{"compound": "tetragonal HfNi2Si2", "space_group": "I4/mmm", "method": "PBE", "density of electronic states g(E) within roughly 0.2 eV on either side of the Fermi level [states/eV per atom]": 0.518}